DFT results

crystal & symmetry & case & functional & Zn vacancy formation energy with RPA correction [eV] \\
\hline
TiIrZn2 & Pmmn & neutral Zn vacancy & r²SCAN with the RPA's correction & 1.62 \\